Simulation summary

ordered Mg0.5Hg0.5S (Pna21), (0 1 0) surface plane, 8.1-Å-thick slab / DFT-PBEsol / IP 6.20 eV
Ti6BP2 (P-62m) / DFT-PBEsol / mean atomic volume 13.6 Å³/atom
Hg2Zn4STe5 (Cm), neutral Hg vacancy (next to 1 S and 3 Te), 36-atom cell, μi = μi(pure element) / r2SCAN+D3(BJ) (remark: doubtful: it includes the strain energy of another functional's geometry) / E_form 1.86 eV
Mg2Pd3Sn (P-3m1), (10-10) surface plane, 11.7-Å-thick slab / MS0 / electronic DOS in a window of about ±0.2 eV centered on the Fermi energy 0.367 states/eV per atom